First-principles data

formula	symmetry	system	theory	remark	result
the gas-phase protolysis Al(CH3)Cl2 + HCl → AlCl3 + CH4	-	-	transition-state theory with Eckart tunneling on r2SCAN-D4//ωB97X-D3(BJ)	the same calculation in ωB97M-V missed its lab check on rates	log10(k∞/cm³ molecule⁻¹ s⁻¹) at 100 °C -13.2; log10(k∞/cm³ molecule⁻¹ s⁻¹) at 200 °C -13.2; log10(k∞/cm³ molecule⁻¹ s⁻¹) at 300 °C -13.2; log10(k∞/cm³ molecule⁻¹ s⁻¹) at 400 °C -13.2
glassy InGaZnO4	-	O atom (bonded to 1 In, 1 Ga and 2 Zn; 2.63 Å from the defect) at an O vacancy with one H 3.5 Å away (charge -1; as H on metal; the missing O was bonded to 3 In and 1 Zn; the metals nearest to the vacant site are Zn at 1.5 Å, Zn at 1.7 Å, Zn at 1.8 Å, Zn at 2.4 Å and Zn at 3.2 Å)	HSE06 on r2SCAN geometries	such values missed their lab check; a learned potential made the glass; metals trap two of the electrons, and in HSE06 such forms are almost never as stable as charge +1; includes a lasting rearrangement of the glass	C_Q (e²qQ/h) of ¹⁷O -3.90 MHz
tetragonal strontium titanate	I4/mcm	substitutional Tc on the Ti site (Tc_Ti), total spin moment of 2 μB in the +1 charge state and 3 μB in the 0 charge state	HSE	depends on the cell's size; may include a distortion of the host itself	(+1/0) defect level above the top of the valence band 1.64 eV; donor ionization energy (+1/0) 1.72 eV
SiHF3 on Pt(111)	-	-	optB88-vdW//rev-vdW-DF2	the same calculation in rev-vdW-DF2 missed its lab check; some starts fell apart, so it may be short-lived	ΔE_ads (negative for stable adsorption) -0.30 eV; E_form (ref. HF(g), SiH4(g), H2(g)) -4.37 eV
amorphous Ga-Zn oxide (Ga:Zn = 5:1)	-	O atom (bonded to 3 Ga and 1 Zn; to 3 Ga without the defect; 3.63 Å from the defect) at an O vacancy (charge +2; the missing O was bonded to 3 Ga; nearest metals Ga at 1.8 Å, Ga at 1.9 Å, Ga at 2.6 Å, Ga at 3.2 Å and Ga at 3.3 Å)	r²SCAN	such values missed their lab check; a learned potential made the glass; includes a lasting rearrangement of the glass	C_Q (e²qQ/h) of ¹⁷O 2.26 MHz; EFG tensor asymmetry 0.62
Ag	#225	Be on a lattice site	RPBE	the same calculation in PBEsol missed its lab check	one third of the trace of the isotropic elastic dipole tensor, Tr(P)/3 (positive if the defect expands the lattice) -4.1 eV
Mn substituting for Cu at the Σ5 (210)[001] symmetric tilt grain boundary in fcc Cu	-	one Mn atom per 0.14 nm² of boundary, pulled along its normal at 0 K with the lateral lattice held, 30-site bicrystal 3.6 Å across at its narrowest with boundaries 12 Å apart, strain counted from the clean bicrystal's length, tension positive	r²SCAN	-	normal stress at 18% strain 17.9 GPa; normal stress at 19.5% strain 18.2 GPa
α-quartz SiO2(10-10) with 7.6 vicinal silanols per nm²	-	etch step (*O)3SiF + HF(g) → (*O)2SiF2 + *OH (HF breaking the Si-O back bond), 1.31 nm² cell	HSE06-D3(BJ)//r2SCAN+rVV10 with a ωB97M-V cluster correction	not checked against measurements	energy change on adsorption of the intact reactant (negative if bound) -0.66 eV; reaction energy ΔEr (product relative to isolated reactants) -0.33 eV
reaction Al(CH3)3* → Al(CH3)2* + CH3* on Al/Rh-terminated RhAl(110) precovered with 3.0 PF3 per nm²	-	surface cell area 1.01 nm²	harmonic transition-state theory on optB88-vdW//rev-vdW-DF2	the same calculation in rev-vdW-DF2 missed its lab check on clean surfaces' barriers	log10 of the reverse rate constant in s⁻¹ at 300 °C, per site at unit coverages 8.4; common logarithm of the reaction probability per surface collision from the gas phase at 300 °C, layer blocking not included 0.0
unmodified iridium (111)	-	ordered monolayer of the phosphonic acid C6H7O3P (R-PO(OH)2 → RPO3H* + ½ H2, R = phenyl), 2-molecule cell, 3.93 molecules/nm²	optB88-vdW on rev-vdW-DF2 geometries	this kind of calculation missed its lab check; such changes were mostly too negative; noisy by about 0.05 eV	WF shift vs. uncoated substrate -2.12 eV
SiH3SiH2 adsorbed on Si-terminated Mo3Si(110) precovered with 14.8 Si per nm²	-	1.35 nm² cell	rev-vdW-DF2	the layer has a lower arrangement that the search missed	d_min(Si_ads-Si_surf) 2.36 Å; Si–H bond length in the adsorbate 1.50 Å; Si-Si bond length of the adsorbed species 2.35 Å
Ge–Si bond cleavage in GeH2(OH)-SiH3 (SiGe cluster model) by OH⁻ and N(CH3)4⁺ in aqueous solution	-	with 3 extra water molecules treated explicitly, 1 mol L⁻¹ preassembled etchant, via an associative pathway	ωB97M-V/SMD//B3LYP-D4	this method missed its lab check	ΔGPC relative to isolated reactants (T = 25 °C) -10.3 kJ mol⁻¹
oxygen interstitial near the heterointerface of an amorphous HfO2 film on amorphous Al2O3	-	3.2 Å into amorphous HfO2 from interface 2, bonded to 1 Al + 1 Hf + 1 O at charge +2 and to 1 Al + 2 Hf at charge -2	r²SCAN	one site in one model; one charge is only metastable; the glass itself may hold the carrier; includes a wider rearrangement of the stack; not converged with the cell's size; its depth differs with its charge; the same calculation in HSE06 missed its lab check	(+2/+1) charge transition level above the a-HfO2 VBM -0.24 eV
Ti2AlN	P63/mmc	V_N–F complex, fluorine absorbed from gaseous F2 at a site bordered by 6 Ti, counting the cost of creating the vacancy by moving one N to its elemental phase	RPBE on rescaled r2SCAN geometries	not checked against measurements	dissolution energy neglecting zero-point vibrations 1.21 eV; heat of solution with the ZPE correction calculated in r2SCAN 1.24 eV
rutile tin dioxide	-	substitutional In on the Sn site (In_Sn), defect charge of -1	r2SCAN + T-matrix	not checked against measurements; the defect's scattering is probably a little low; a charged defect's resonance can depend on the cell's size	first (lowest) phonon-scattering resonance frequency, from phase shifts, whether sharp or broad 6.9 THz
a Ge vacancy near the interface of pseudomorphic Ge on Si(001)	-	2.2 Å into the Ge from interface 1, at a site bonded to 4 Ge	HSE	one site in one model; shallow levels aren't counted	stable charge state at the Ge VBM 0.00 e; thermodynamically stable charge state for EF at the Ge CBM -2 e
Ge dangling bond with mixed back-bonding (two Si, one Ge) near SiO2-covered relaxed Si0.75Ge0.25(001)	-	0.9 Å into the Si0.75Ge0.25 from interface 1, total charge 0, reaction: Ge-H → bare Ge + H in a nearby bond	HISS + transition-state theory with a kT/h prefactor	one path at one site in one model; more than one step, with one saddle converged; the same calculation in HSE06 missed its lab check	log10 of the ZPE-corrected forward rate constant in s⁻¹ at 125 °C -18.0; log10 of the ZPE-corrected forward rate constant in s⁻¹ at 400 °C -5.1
CH3CH2CH* → CH3CH2C* + H* step on the (101) face of Al/Cu-terminated θ-CuAl2	-	-	r2SCAN+rVV10//rev-vdW-DF2	not checked against measurements	ΔE_rxn (species adsorbed separately) 0.33 eV
indium phosphide	-	B–H complex (B_In–H_i), charge 0, spin 1/2, about C3v symmetry, nucleus: In with 4 P at 2.55 to 2.56 Å, 6.29 Å from the atom with the most spin, mean of 3 alike	DD-PBE0 on HSE06 geometries	this charge is never the stable one	net spin within the atom's Voronoi cell 0.006 electrons
germanium	Fd-3m	interstitial oxygen atom at a 90° Shockley partial dislocation, Burgers vector 1/6⟨112⟩, line along ⟨110⟩, glide plane (111), core structure: glide set, with the single-period reconstruction, one defect per 16.1 Å of line	HSE06 on r2SCAN geometries	the same calculation in r2SCAN missed its lab check in Si; an electronic state is unsure	binding energy to the dislocation in charge state 0 (positive = attractive) 0.91 eV
bond-breaking step HCOOH* → HCOO* + hydrogen adatom on ruthenium (0001) with a preadsorbed PF3 density of 2.9 nm⁻²	-	surface cell area 1.02 nm²	RPBE//rev-vdW-DF2	any barrier to entering the layer is left out	energy of the activated complex relative to the reactant in the gas phase 0.26 eV
lone Co ad-atom on V(110)	-	-	GGA-PBEsol	the same calculation in r2SCAN+rVV10 missed its lab check on barriers; functionals disagree on its spin	hopping diffusion barrier E_hop along the lowest-barrier direction 0.357 eV
a-Ga-Zn-O (cation ratio Ga:Zn = 1:5)	-	O atom (of a hydroxyl; neighbours Ga at 1.90 Å (which has 4 O), Zn at 2.19 Å (4 O), Zn at 2.41 Å (4 O); H at 0.991 Å; 0.99 Å from the defect) at interstitial H (charge +1; as a hydroxyl; nearest metals Zn at 2.4 Å, Ga at 2.5 Å, Zn at 2.6 Å, Zn at 2.6 Å and Zn at 2.8 Å)	r2SCAN with a full core hole	such values missed their lab check; a learned potential made the glass; includes a lasting rearrangement of the glass	O K-edge XAS onset shift vs. the same atom in the defect-free structure 1.00 eV; O K-edge absorption centroid shift relative to the same atom without the defect 0.98 eV
In-Ga-Zn oxide (amorphous, 2:3:1 metal atomic ratio)	-	mean spectrum of 8 random O atoms, pristine structure from quench run 1, 1 eV line broadening, absolute energy scale set by the measured peak of ZnO	LAK with a full core hole on r2SCAN geometries	not checked against measurements; a learned potential made the glass	peak photoabsorption cross section in the single-peaked O K-edge spectrum 0.98 Mb
In-Ga-Zn oxide (amorphous, 1:4:1 metal atomic ratio)	-	Zn atom (bonded to 4 O; 2.76 Å from the defect) at an O vacancy holding two H (charge +2; as one H on metal and a hydroxyl; the missing O was bonded to 1 In, 1 Ga and 1 Zn; nearest metals Ga at 2.1 Å, Zn at 2.2 Å, In at 2.7 Å, Ga at 2.8 Å and Zn at 3.1 Å)	LAK on r2SCAN geometries	such values missed their lab check; a learned potential made the glass	QCC C_Q for Zn-67 31.0 MHz
TaI5* ⟶ TaI4* + I* on a 6.5 nm⁻² I-precovered, Si-terminated TaSi2(10-12) surface	-	surface cell area 1.53 nm²	harmonic transition-state theory on optB88-vdW//rev-vdW-DF2	the same calculation in rev-vdW-DF2 missed its lab check on clean surfaces' barriers; the surface itself rearranges; the search may have missed a lower arrangement of the layer; the barrier may be too low, as DFT didn't follow the whole path; may be too fast, as any rise to the separated fragments isn't counted	common logarithm of the reaction probability per surface collision from the gas phase at 300 °C, layer blocking not included -7.6
HfZrO4	Pc	Y on Zr's site, net spin 2 μB at charge +1 and 1 μB at charge 0	HISS	the same atoms are lower as another defect; such values missed their lab check	spectral width of the emission at T = 0 K (e⁻ capture, initial q = +1) 0.56 eV
glassy In2O3	-	O atom (bonded to 4 In at 2.09 to 2.25 Å), quenched structure 6, no defects	r²SCAN	such values missed their lab check; a learned potential made the glass	C_Q (e²qQ/h) of ¹⁷O -1.87 MHz; EFG tensor asymmetry 0.37
clean m-HfO2(001)	-	surface Hf atom (bonded to 6 O, and to O of the adsorbate; 1.2 Å below the adsorbate-free surface's top heavy atom) beside intact adsorbed CoCp(CO)2, surface concentration Γ = 0.95 nm⁻²	HSE06 ΔSCF on r2SCAN+rVV10 geometries	its lab check passed, but had no case like this; the surface is metastable, as it has a lower form; a bond of the surface opens; less sure, as electrons probably drifted into a level that the hole pulls down; less sure for a transition metal in a compound	binding energy offset of the hafnium 4f7/2 photoemission peak from the substrate's own peak -0.10 eV
clean NiSi(010) surface (indexed in Pnma with b as the shortest axis)	-	C atom (bonded to 2 H and O, and to Si of the surface) of intact adsorbed HCHO, surface concentration Γ = 0.89 nm⁻²	RPBE ΔSCF on r2SCAN+rVV10 geometries	not checked against measurements; the thin slab distorts; the surface is metastable, as it has a lower form	vacuum-referenced C 1s BE shift (adsorbate-free substrate's work function added) from the gas-phase HCHO value for C with bonds to 2 H and O -4.88 eV
an O vacancy near the interface of Al2O3 on Al0.25Ga0.75N(0001)	-	4.8 Å into the amorphous Al2O3 from interface 1, the Ga face, (0001), of Al0.25Ga0.75N against Al2O3, total charge 0, reaction: the O vacancy + H2 → 2 H on its cations	HISS	one path at one site in one model; an end point may not be fully relaxed; more than one step, with one saddle converged; the products have a lower arrangement; not checked against measurements	reverse activation energy 1.99 eV
charge-compensated Tb-doped tetragonal ZrO2 (P42/nmc) with Tb on 18.8% of cation sites and vacancies on 4.69% of O sites	-	0 GPa, Zr26Tb6O61 quasirandom supercell, single configuration	r²SCAN	not checked against measurements; the tetragonal cell has distorted in this method; nearer to cubic than to tetragonal	smallest pseudocubic lattice constant 5.167 Å; pseudocubic lattice parameter bpc, with apc ≤ bpc ≤ cpc 5.173 Å; longest edge of the pseudocubic cell 5.174 Å